First-principles data

## La₄O₅ [R-3m, no. 166]
DFT (r2SCAN) results
V/N: 17 Å³ per atom